First-principles data

| crystal | symmetry | method | theoretical E_g [eV] |
|---|---|---|---|
| PZT 50/50 (Pb2ZrTiO6) | I4mm, no. 107 | r2SCANh | 3.36 |
| Cu2BaO2 | I4_1/amd, no. 141 | r2SCANh | 2.34 |
| SrCdSn | P63mc | DFT (PBE) | 0.00 |
| MnZn3 | C222 | DFT (PBE) | 0.00 |
| sodium trichloride (NaCl3) | Cmcm, no. 63 | HSE06 hybrid DFT | 3.78 |
| CoNaK2Cl6 | C2/m, no. 12 | HSE06 hybrid DFT | 3.17 |
| PtMg2Si | P6_3/mmc, no. 194 | r2SCAN+rVV10 | 0.00 |
| Zr2Ti3Sb4Te | P-3m1 | r2SCAN meta-GGA | 0.00 |
| FeLaAs2 | P2_1/m, no. 11 | r2SCAN meta-GGA | 0.00 |
| OsAlLi4O6 | C2, no. 5 | r2SCAN meta-GGA | 1.53 |
| tungsten mononitride (WN) | R-3m, no. 166 | DFT (PBE) | 0.00 |
| CaLi2Te2 | P-3m1, no. 164 | HSE06 hybrid DFT | 3.18 |
| BiPt2K | P6_3/mmc, no. 194 | r2SCAN meta-GGA | 0.00 |
| BeCsF3 | Pm-3m, no. 221 | r2SCAN0 | 8.89 |
| Rh2USi2 | I4/mmm, no. 139 | DFT (PBE) | 0.00 |
| PbTi2N | P6_3/mmc, no. 194 | r2SCAN meta-GGA | 0.00 |